Relaxed structures from a DFT study of a Ga vacancy near the interface of Al2O3 on Ga-terminated GaAs(001)

They can include metastable forms and reference structures, such as a clean host or a free molecule. Learned potentials proposed many of the starting structures, and made any amorphous part.

A periodic cell (Al56As48Ga55H2O95, charge -2, net moment 1 μB), relaxed in HSE06:
256
Lattice="11.3358 0 0 0 11.3358 0 -0.0466 0.1965 31.2178" pbc="T T T"
O 1.674 4.046 0.218
Ga 8.646 8.694 0.158
Ga 2.543 8.822 0.219
Ga 8.127 2.751 0.259
Ga 5.77 5.524 0.316
Ga 0.119 11.259 0.316
Ga 5.222 0.477 0.468
Ga 2.835 2.902 0.955
As 9.792 4.294 1.381
As 1.234 7.153 1.465
As 7.051 7.273 1.492
As 4.078 10.057 1.697
As 9.878 10.06 1.736
As 1.324 1.334 1.924
As 6.927 1.461 1.866
As 4.339 4.448 1.936
Ga 8.452 5.751 2.922
Ga 11.209 2.978 2.992
Ga 2.679 5.857 3.036
Ga 5.6 8.621 3.005
Ga 11.285 8.541 3.054
Ga 8.434 0.058 3.191
Ga 5.681 2.983 3.324
Ga 2.779 11.354 3.307
As 1.321 4.363 4.448
As 9.844 7.135 4.448
As 9.836 1.576 4.503
As 4.156 7.24 4.458
As 6.993 9.973 4.531
As 4.199 1.523 4.613
As 7.125 4.445 4.563
As 1.315 9.93 4.587
Ga 11.258 0.118 5.92
Ga 2.74 2.97 5.945
Ga 5.593 5.824 5.901
Ga 11.274 5.769 5.917
Ga 8.449 8.558 5.918
Ga 5.632 0.101 5.994
Ga 8.475 2.973 5.984
Ga 2.788 8.594 5.989
As 1.347 1.522 7.347
As 4.197 4.389 7.324
As 9.856 10.018 7.324
As 7.049 1.546 7.373
As 9.891 4.372 7.382
As 1.358 7.174 7.364
As 7.016 7.193 7.358
As 4.199 10.029 7.383
Ga 2.782 0.121 8.796
Ga 8.476 0.114 8.778
Ga 11.289 2.937 8.797
Ga 5.609 2.971 8.781
Ga 2.802 5.79 8.787
Ga 8.446 5.781 8.79
Ga 5.63 8.628 8.803
Ga 11.294 8.632 8.786
As 4.207 1.543 10.189
As 9.893 1.507 10.209
As 1.389 4.359 10.162
As 7.04 4.367 10.211
As 4.202 7.227 10.207
As 9.861 7.218 10.183
As 1.383 10.039 10.223
As 7.058 10.053 10.184
Ga 5.653 0.134 11.618
Ga 2.769 2.947 11.613
Ga 8.455 2.912 11.634
Ga 5.64 5.831 11.628
Ga 11.317 5.793 11.569
Ga 8.473 8.658 11.633
Ga -0.007 0.13 11.687
Ga 2.809 8.639 11.692
As 9.943 4.336 12.949
As 4.187 4.394 12.957
As 1.353 7.183 13.034
As 7.027 7.292 13.044
As 7.066 1.491 13.071
As 1.386 1.588 13.091
As 9.902 10.031 13.067
As 4.249 10.102 13.067
Ga 8.535 5.795 14.263
Ga 5.587 2.981 14.362
Ga 2.79 5.757 14.44
Ga 2.853 0.214 14.527
Ga 0.006 8.649 14.522
Ga 8.584 0.145 14.567
Ga 11.223 2.943 14.564
Ga 5.62 8.704 14.579
As 7.073 4.448 15.588
As 9.916 7.062 15.831
As 4.081 7.258 15.841
As 4.242 1.706 15.927
As 1.416 4.372 15.933
As 1.584 9.963 15.855
As 10.091 1.365 16.024
As 7.189 9.998 16.044
Ga 8.377 2.84 16.837
Ga 5.717 5.878 17.008
Ga 5.907 0.429 17.179
Ga 8.31 8.074 17.343
Ga 0.247 5.992 17.372
Ga 2.563 2.834 17.537
Ga 2.75 8.531 17.691
O 7.05 1.808 17.85
O 6.805 7.149 17.948
H 5.069 4.884 18.027
O 0.983 7.673 17.956
O 1.78 1.333 18.052
O 8.771 3.673 18.44
O 4.478 8.272 18.634
O 0.052 10.433 18.59
O 4.952 11.208 18.664
O 11.304 5.056 18.948
O 9.506 8.07 18.87
Al 11.212 8.772 18.855
O 2.936 3.991 18.971
O 2.611 9.926 19.015
Al 1.486 11.319 19.066
Al 7.59 2.479 19.439
Al 5.923 7.562 19.531
Al 10.073 3.84 19.693
Al 4.251 9.706 19.713
Al 5.278 0.802 20.084
O 6.412 3.788 20.055
Al 4.418 4.053 20.09
Al 1.418 4.681 20.154
O 6.98 0.753 20.308
O 0.357 3.097 20.35
O 4.987 6.026 20.294
O 1.917 6.567 20.317
O 9.1 2.342 20.357
O 7.425 6.911 20.42
O 6.136 9.286 20.424
Al 8.951 7.748 20.583
O 4.387 2.22 20.678
O 0.003 8.579 20.652
O 1.943 0.734 20.806
Al 7.253 5.196 20.819
O 9.054 4.875 20.886
Al 3.506 6.717 21.029
O 10.893 0.142 21.086
O 3.875 8.46 21.117
O 8.797 9.432 21.119
Al 7.343 10.509 21.219
O 4.382 10.998 21.152
O 3.077 4.594 21.279
Al 0.603 7.039 21.416
Al 9.591 1.2 21.483
Al 0.752 1.836 21.508
Al 10.482 9.871 21.58
Al 3.377 1.128 21.729
O 0.306 5.273 21.659
O 9.87 7.117 22.075
Al 5.005 9.271 22.24
O 8.455 0.27 22.314
Al 9.992 5.247 22.391
O 6.707 5.185 22.526
O 10.679 1.961 22.69
O 2.066 2.57 22.723
O 3.572 6.601 22.878
O 6.448 10.287 22.87
Al 2.908 4.242 22.969
O 1.045 7.657 23.032
O 6.021 7.855 23.04
O 6.609 2.106 23.289
Al 5.336 6.178 23.287
O 3.927 0.809 23.418
O 8.948 3.885 23.398
O 10.698 9.62 23.352
Al 7.164 3.789 23.519
O 4.55 4.326 23.592
O 3.685 9.386 23.587
Al 7.581 0.326 23.815
Al 10.639 7.615 23.795
Al 2.646 7.88 23.771
O 10.615 5.814 24.04
Al 9.751 2.473 24.065
Al 7.094 8.847 24.092
O 1.41 0.61 24.247
Al 5.253 1.596 24.248
Al 3.022 10.863 24.417
Al 1.416 2.477 24.526
O 1.973 4.324 24.499
Al 0.327 10.59 24.491
O 8.176 10.179 24.638
O 8.711 7.792 24.71
O 8.677 1.389 24.895
O 11.082 3.046 25.038
O 1.732 9.65 25.028
O 5.239 6.246 25.053
O 6.334 0.485 25.225
O 6.729 4.177 25.173
Al 4.92 4.423 25.361
Al 10.799 4.777 25.398
O 2.289 7.127 25.446
O 4.595 2.616 25.494
Al 9.435 9.346 25.507
O 10.979 8.144 25.573
O 6.046 8.925 25.622
O 10.556 10.744 25.839
Al 2.186 5.39 25.935
O 3.916 11.356 25.913
Al 1.303 8.406 26.21
O 1.945 2.235 26.325
O 9.327 5.101 26.344
Al 5.79 7.297 26.312
Al 5.575 10.495 26.349
Al 7.711 1.14 26.438
Al 8.902 7.072 26.496
Al 3.619 1.688 26.562
O 3.691 4.837 26.623
Al 7.526 4.548 26.708
O 0.587 5.196 26.71
O 7.276 6.476 26.815
O 7.85 2.766 27.075
O 8.836 8.882 27.114
O 4.557 7.207 27.572
Al 10.47 11.055 27.56
O 6.608 11.471 27.618
Al 0.798 2.273 27.726
O 2.031 8.975 27.748
O 9.005 0.655 27.819
O 5.999 4.509 27.824
O 4.771 9.819 27.837
O 0.628 0.533 28.021
O 10.618 3.141 28
O 9.893 6.884 27.99
Al 10.348 5.144 28.089
O 4.289 1.657 28.175
Al 4.466 5.512 28.239
Al 8.96 2.647 28.442
Al 3.694 8.517 28.377
O 10.959 9.68 28.527
Al 4.8 11.309 28.736
O 8.591 4.499 28.773
Al 9.62 8.515 28.756
Al 1.375 10.334 28.898
O 1.808 2.813 29.071
O 3.039 5.315 29.151
Al 7.65 11.44 29.212
Al 6.916 4.869 29.292
O 2.978 11.274 29.26
Al 3.084 1.699 29.492
O 0.073 5.336 29.558
O 5.672 6.061 29.728
O 8.376 9.832 29.722
Al 1.675 4.539 29.763
O 8.249 1.836 29.891
O 3.47 8.459 30.055
O 5.96 11.448 30.07
H 10.758 0.981 30.411
O 9.753 7.71 30.463
O 1.148 10.145 30.693
O 6.87 4.235 30.926
O 3.886 1.96 31.018
Ga 10.838 6.244 31.121

A periodic cell (Al56As48Ga55H2O95, charge -3), relaxed in HSE06:
256
Lattice="11.3358 0 0 0 11.3358 0 -0.0466 0.1965 31.2178" pbc="T T T"
O 1.666 4.039 0.216
Ga 8.643 8.697 0.16
Ga 2.539 8.825 0.214
Ga 8.122 2.755 0.26
Ga 5.766 5.528 0.321
Ga 0.115 11.259 0.316
Ga 5.217 0.477 0.464
Ga 2.831 2.899 0.953
As 9.794 4.292 1.378
As 1.237 7.15 1.462
As 7.054 7.271 1.496
As 4.08 10.051 1.693
As 9.88 10.056 1.738
As 1.326 1.328 1.925
As 6.927 1.456 1.862
As 4.338 4.442 1.935
Ga 8.456 5.745 2.926
Ga 11.21 2.971 2.995
Ga 2.681 5.851 3.04
Ga 5.602 8.616 3.01
Ga 11.289 8.534 3.056
Ga 8.435 0.052 3.193
Ga 5.681 2.975 3.324
Ga 2.782 11.346 3.307
As 1.325 4.353 4.447
As 9.852 7.125 4.447
As 9.84 1.566 4.503
As 4.161 7.23 4.458
As 6.998 9.964 4.531
As 4.204 1.511 4.612
As 7.13 4.433 4.56
As 1.322 9.918 4.585
Ga 11.265 0.104 5.922
Ga 2.746 2.956 5.949
Ga 5.6 5.811 5.906
Ga 11.281 5.758 5.923
Ga 8.456 8.547 5.923
Ga 5.637 0.089 6
Ga 8.479 2.962 5.989
Ga 2.795 8.581 5.995
As 1.357 1.503 7.346
As 4.208 4.371 7.323
As 9.867 10.002 7.324
As 7.058 1.531 7.374
As 9.9 4.357 7.382
As 1.368 7.159 7.366
As 7.027 7.177 7.357
As 4.209 10.012 7.385
Ga 2.791 0.1 8.807
Ga 8.489 0.098 8.783
Ga 11.298 2.917 8.801
Ga 5.617 2.952 8.792
Ga 2.814 5.77 8.793
Ga 8.46 5.766 8.8
Ga 5.643 8.61 8.809
Ga 11.307 8.617 8.797
As 4.219 1.518 10.195
As 9.904 1.488 10.21
As 1.403 4.331 10.158
As 7.054 4.347 10.211
As 4.217 7.205 10.203
As 9.876 7.199 10.188
As 1.393 10.022 10.231
As 7.077 10.031 10.182
Ga 5.67 0.103 11.628
Ga 2.771 2.912 11.627
Ga 8.468 2.892 11.646
Ga 0.003 5.767 11.574
Ga 5.655 5.811 11.636
Ga 0.001 0.116 11.709
Ga 2.826 8.612 11.701
Ga 8.498 8.649 11.65
As 4.204 4.361 12.948
As 9.965 4.31 12.951
As 1.375 7.151 13.028
As 7.049 7.27 13.043
As 1.413 1.547 13.112
As 7.087 1.459 13.074
As 9.939 9.996 13.086
As 4.271 10.069 13.064
Ga 8.562 5.779 14.267
Ga 5.593 2.946 14.361
Ga 2.823 5.74 14.438
Ga 8.618 0.119 14.584
Ga 11.241 2.912 14.58
Ga 0.126 8.667 14.559
Ga 5.624 8.664 14.589
Ga 2.831 11.425 14.57
As 7.072 4.439 15.568
As 9.939 7.068 15.81
As 4.228 1.671 15.904
As 1.422 4.376 15.931
As 4.097 7.223 15.864
As 7.195 9.983 16.044
As 1.385 10.146 15.971
As 10.08 1.373 16.061
Ga 8.365 2.853 16.828
Ga 5.726 5.853 17.005
Ga 5.909 0.43 17.162
Ga 8.328 8.054 17.331
Ga 0.246 6.011 17.373
Ga 2.567 2.835 17.522
Ga 2.689 8.65 17.525
O 7.038 1.814 17.852
O 6.829 7.12 17.942
H 5.116 4.838 18.035
O 0.958 7.699 17.953
O 1.762 1.367 18.09
O 8.763 3.68 18.443
O 4.511 8.3 18.599
O 4.956 11.203 18.651
O -0.013 10.473 18.789
O -0.029 5.05 18.945
O 9.502 8.077 18.875
Al 11.208 8.787 18.872
O 2.938 3.996 18.963
O 2.594 9.943 18.988
Al 1.477 11.337 19.078
Al 7.593 2.485 19.433
Al 5.928 7.579 19.5
Al 10.074 3.839 19.69
Al 4.227 9.701 19.667
Al 5.285 0.796 20.064
O 6.416 3.791 20.064
Al 4.422 4.056 20.074
Al 1.424 4.668 20.138
O 6.983 0.757 20.308
O 9.11 2.329 20.345
O 4.991 6.032 20.281
O 1.918 6.552 20.311
O 0.357 3.098 20.361
O 7.425 6.926 20.419
O 6.145 9.294 20.451
Al 8.95 7.768 20.587
O 4.396 2.215 20.663
O -0.009 8.55 20.672
O 1.948 0.746 20.816
Al 7.247 5.211 20.811
O 9.046 4.866 20.894
Al 3.512 6.731 20.997
O 3.862 8.471 21.093
O 8.813 9.462 21.117
O 4.386 10.996 21.14
O 10.927 0.185 21.217
Al 7.351 10.525 21.219
O 3.081 4.582 21.273
Al 0.618 7.026 21.414
Al 9.592 1.233 21.519
Al 0.747 1.835 21.527
Al 10.504 9.883 21.566
Al 3.393 1.122 21.707
O 0.296 5.278 21.666
O 9.831 7.119 22.096
Al 5.009 9.293 22.194
O 8.445 0.297 22.325
Al 9.979 5.26 22.393
O 6.69 5.203 22.522
O 10.659 2.044 22.709
O 2.043 2.591 22.741
O 3.568 6.611 22.856
O 6.446 10.305 22.876
Al 2.891 4.251 22.962
O 1.043 7.659 23.03
O 6.009 7.874 23.036
O 6.598 2.126 23.293
Al 5.326 6.199 23.273
O 3.918 0.824 23.408
O 8.922 3.92 23.428
O 10.685 9.611 23.355
Al 7.142 3.812 23.518
O 4.534 4.333 23.592
O 3.676 9.402 23.565
Al 2.649 7.89 23.749
Al 7.567 0.34 23.817
Al 10.632 7.627 23.782
O 10.613 5.828 24.046
Al 9.729 2.509 24.089
Al 7.077 8.868 24.085
O 1.392 0.623 24.241
Al 5.238 1.616 24.241
Al 3.01 10.874 24.398
Al 1.393 2.494 24.52
O 1.96 4.346 24.503
Al 0.313 10.6 24.478
O 8.69 7.806 24.72
O 8.161 10.196 24.65
O 8.663 1.406 24.904
O 5.223 6.261 25.044
O 1.722 9.666 25.019
O 11.066 3.062 25.068
O 6.317 0.505 25.227
O 6.708 4.191 25.179
Al 4.901 4.437 25.353
Al 10.794 4.798 25.404
O 2.291 7.143 25.438
O 4.579 2.628 25.494
Al 9.425 9.354 25.5
O 10.969 8.15 25.573
O 6.03 8.938 25.62
O 10.549 10.752 25.834
Al 2.178 5.41 25.932
O 3.9 11.364 25.903
Al 1.296 8.418 26.193
O 1.933 2.245 26.322
Al 5.778 7.308 26.303
Al 5.558 10.508 26.337
Al 7.696 1.154 26.439
O 9.318 5.113 26.352
Al 8.89 7.086 26.494
Al 3.603 1.693 26.553
O 3.682 4.854 26.627
Al 7.512 4.561 26.706
O 0.581 5.218 26.718
O 7.263 6.488 26.815
O 7.839 2.779 27.082
O 8.832 8.899 27.116
O 4.552 7.217 27.572
Al 10.458 11.06 27.553
O 6.595 11.482 27.618
Al 0.786 2.282 27.719
O 2.02 8.986 27.739
O 8.993 0.661 27.82
O 5.994 4.519 27.834
O 4.759 9.831 27.829
O 0.615 0.543 28.017
O 10.61 3.152 28.006
O 9.877 6.895 27.994
Al 10.341 5.157 28.09
O 4.278 1.665 28.166
Al 4.463 5.522 28.241
Al 8.952 2.659 28.445
Al 3.683 8.529 28.366
O 10.95 9.692 28.53
Al 4.798 11.321 28.727
O 8.589 4.509 28.786
Al 9.613 8.526 28.756
Al 1.366 10.343 28.892
O 1.8 2.819 29.065
O 3.046 5.312 29.166
Al 7.645 11.446 29.208
Al 6.914 4.881 29.298
O 2.97 11.281 29.253
Al 3.076 1.705 29.485
O 0.074 5.348 29.556
O 5.674 6.075 29.735
O 8.368 9.838 29.725
Al 1.671 4.542 29.762
O 8.243 1.842 29.891
O 3.459 8.463 30.045
O 5.954 11.454 30.065
H 10.75 0.983 30.416
O 9.752 7.717 30.464
O 1.145 10.149 30.689
O 6.862 4.237 30.929
O 3.881 1.961 31.012
Ga 10.836 6.25 31.121

A periodic cell (Al56As48Ga55H2O95, charge -3), relaxed in HSE06:
256
Lattice="11.3358 0 0 0 11.3358 0 -0.0466 0.1965 31.2178" pbc="T T T"
Ga 8.655 8.719 0.154
Ga 2.543 8.846 0.203
Ga 8.144 2.768 0.252
O 1.689 4.085 0.264
Ga 5.79 5.532 0.327
Ga 0.121 11.278 0.315
Ga 5.244 0.487 0.469
Ga 2.848 2.915 0.97
As 9.808 4.307 1.377
As 1.25 7.17 1.465
As 7.071 7.282 1.497
As 4.095 10.058 1.685
As 9.891 10.069 1.74
As 1.337 1.339 1.924
As 6.951 1.469 1.863
As 4.361 4.454 1.946
Ga 8.467 5.75 2.923
Ga 11.219 2.981 2.988
Ga 2.69 5.86 3.032
Ga 5.61 8.619 3.003
Ga 11.297 8.544 3.056
Ga 8.447 0.06 3.193
Ga 5.699 2.978 3.326
Ga 2.795 11.349 3.297
As 1.336 4.357 4.442
As 9.862 7.128 4.446
As 9.854 1.571 4.502
As 4.171 7.232 4.456
As 7.007 9.966 4.527
As 4.216 1.511 4.608
As 7.144 4.437 4.563
As 1.335 9.924 4.583
Ga 11.275 0.106 5.916
Ga 2.752 2.953 5.94
Ga 5.607 5.809 5.9
Ga 11.287 5.754 5.916
Ga 8.46 8.543 5.916
Ga 5.643 0.084 5.994
Ga 8.489 2.959 5.985
Ga 2.801 8.579 5.988
As 1.363 1.502 7.346
As 4.214 4.365 7.316
As 9.879 9.995 7.313
As 7.066 1.523 7.367
As 9.908 4.352 7.38
As 1.375 7.152 7.359
As 7.032 7.171 7.355
As 4.215 10.005 7.38
Ga 2.792 0.087 8.796
Ga 8.499 0.085 8.767
Ga 5.62 2.94 8.778
Ga 11.301 2.912 8.801
Ga 2.816 5.759 8.782
Ga 8.46 5.753 8.792
Ga 5.643 8.598 8.805
Ga 11.308 8.602 8.785
As 4.225 1.498 10.18
As 9.906 1.472 10.205
As 1.408 4.328 10.159
As 7.054 4.33 10.203
As 4.214 7.19 10.2
As 9.88 7.182 10.181
As 1.395 10.001 10.22
As 7.094 10.013 10.166
Ga 5.689 0.085 11.597
Ga 2.775 2.889 11.605
Ga 8.463 2.87 11.637
Ga 0.005 5.762 11.577
Ga 5.649 5.787 11.623
Ga 8.492 8.616 11.64
Ga 0 0.084 11.691
Ga 2.818 8.591 11.698
As 4.197 4.334 12.936
As 9.962 4.288 12.936
As 7.041 7.238 13.035
As 4.302 10.04 13.026
As 7.072 1.444 13.07
As 1.407 1.523 13.085
As 1.353 7.157 13.053
As 9.918 9.982 13.075
Ga 8.552 5.745 14.254
Ga 5.591 2.938 14.368
Ga 2.791 5.684 14.416
Ga 2.908 0.118 14.484
Ga 11.218 2.866 14.553
Ga 0.04 8.647 14.585
Ga 5.62 8.628 14.586
Ga 8.581 11.416 14.574
As 7.105 4.383 15.583
As 9.915 7.011 15.821
As 4.13 7.106 15.823
As 1.634 9.968 15.826
As 4.229 1.651 15.913
As 1.413 4.29 15.903
As 10.069 1.317 16.026
As 7.189 9.926 16.046
Ga 8.361 2.772 16.86
Ga 5.738 5.767 17.019
Ga 5.892 0.365 17.153
Ga 0.226 5.873 17.347
Ga 8.298 7.976 17.359
Ga 2.517 2.763 17.543
Ga 2.742 8.395 17.513
O 7.013 1.754 17.862
O 6.76 7.099 17.944
O 0.979 7.532 17.899
H 5.094 4.761 18.028
O 1.634 1.32 18.089
Al 1.239 11.002 18.122
O 11.075 10.179 18.256
O 8.749 3.591 18.468
O 4.417 8.237 18.609
O 4.866 11.125 18.595
Al 11.154 8.587 18.799
O 2.439 9.846 18.82
O 11.287 4.959 18.939
O 9.464 7.872 18.887
O 2.903 3.911 18.982
Al 7.561 2.415 19.475
Al 5.871 7.547 19.527
Al 4.037 9.657 19.637
Al 10.042 3.793 19.737
Al 5.246 0.709 20
O 6.372 3.736 20.085
Al 4.378 3.974 20.111
Al 1.393 4.642 20.169
O 6.94 0.687 20.265
O 4.95 6.003 20.277
O 1.885 6.51 20.299
O 0.346 3.087 20.447
O 7.356 6.862 20.419
O 6.103 9.224 20.45
O 9.046 2.357 20.453
O 4.348 2.116 20.628
Al 8.893 7.657 20.6
O -0.013 8.509 20.592
Al 7.21 5.159 20.821
O 10.726 11.323 20.827
O 9.035 4.899 20.884
Al 3.471 6.67 21.008
O 3.779 8.43 21.086
O 8.743 9.333 21.136
O 4.347 10.908 21.079
Al 7.337 10.46 21.211
O 3.075 4.567 21.299
Al 9.629 1.108 21.431
Al 0.594 7.025 21.41
O 1.841 0.645 21.461
Al 10.452 9.805 21.511
Al 3.447 0.989 21.735
Al 0.845 1.991 21.724
O 0.29 5.274 21.683
O 9.845 7.11 22.091
Al 4.984 9.254 22.155
O 8.415 0.259 22.277
Al 9.975 5.26 22.405
O 6.687 5.175 22.537
O 10.675 1.782 22.735
O 1.921 2.86 22.924
O 3.5 6.575 22.886
O 6.412 10.28 22.854
Al 2.835 4.443 23.047
O 1.022 7.669 23.021
O 5.972 7.849 23.03
O 6.617 2.143 23.289
Al 5.309 6.173 23.301
O 10.689 9.657 23.318
O 3.976 0.85 23.424
O 8.979 3.88 23.377
Al 7.198 3.806 23.529
O 3.679 9.426 23.549
O 4.506 4.382 23.64
Al 7.571 0.357 23.786
Al 10.617 7.642 23.785
Al 2.618 7.944 23.756
Al 9.779 2.469 24.056
O 10.597 5.845 24.053
Al 7.052 8.884 24.055
Al 5.262 1.667 24.261
O 1.449 0.72 24.396
Al 0.321 10.703 24.409
Al 3.013 10.924 24.393
Al 1.431 2.6 24.638
O 1.931 4.515 24.633
O 8.147 10.21 24.621
O 8.707 7.83 24.692
O 8.672 1.417 24.885
O 1.701 9.694 24.941
O 11.069 3.095 25.061
O 5.241 6.284 25.071
O 6.332 0.532 25.225
O 6.736 4.211 25.176
Al 4.916 4.471 25.392
Al 10.858 4.834 25.413
O 4.596 2.663 25.524
O 2.305 7.227 25.478
Al 9.431 9.392 25.463
O 10.962 8.165 25.573
O 6.033 8.963 25.612
O 10.567 10.781 25.799
O 3.908 11.392 25.918
Al 2.203 5.519 26.045
Al 1.282 8.503 26.176
Al 5.804 7.339 26.316
Al 5.57 10.538 26.328
Al 7.717 1.183 26.426
O 1.971 2.349 26.413
O 9.356 5.146 26.354
Al 8.932 7.122 26.479
Al 3.622 1.72 26.58
Al 7.551 4.599 26.698
O 3.712 4.907 26.682
O 0.579 5.286 26.79
O 7.3 6.525 26.805
O 7.872 2.811 27.074
O 8.854 8.941 27.094
Al 10.479 11.085 27.52
O 6.608 0.183 27.619
O 4.581 7.255 27.594
O 2.035 9.057 27.715
O 9.013 0.681 27.807
Al 0.811 2.314 27.784
O 6.031 4.559 27.834
O 4.784 9.863 27.831
O 0.63 0.571 28.021
O 10.638 3.182 28.028
O 9.887 6.935 28.005
Al 10.383 5.205 28.089
O 4.305 1.701 28.191
Al 4.496 5.56 28.273
Al 8.977 2.697 28.442
Al 3.692 8.574 28.35
O 10.966 9.724 28.515
Al 9.623 8.566 28.743
Al 4.832 11.354 28.725
O 8.622 4.538 28.797
Al 1.381 10.382 28.887
O 1.812 2.836 29.143
O 3.079 5.33 29.206
Al 7.672 11.473 29.193
Al 6.949 4.907 29.298
O 2.994 11.308 29.263
Al 3.108 1.727 29.512
O 0.1 5.38 29.579
O 5.706 6.099 29.747
O 8.386 9.859 29.718
Al 1.696 4.574 29.806
O 8.268 1.865 29.884
O 3.442 8.48 30.025
O 5.983 11.475 30.069
H 10.745 1.01 30.429
O 9.771 7.75 30.468
O 1.152 10.176 30.685
O 6.882 4.249 30.927
O 3.91 1.977 31.04
Ga 10.845 6.284 31.125
